LiTaO3, Ni migration by the interstitial mechanism, rhombohedral, charge 0; r2SCAN (remark: this method missed its lab check); hopping barrier within the (0 0 1) plane 0.69 eV
orthorhombic lithium dihydrogen phosphite in Pna21, (210)-oriented surface, top layer LiH3O2, then O; r2SCAN; E_surf 0.29 J/m2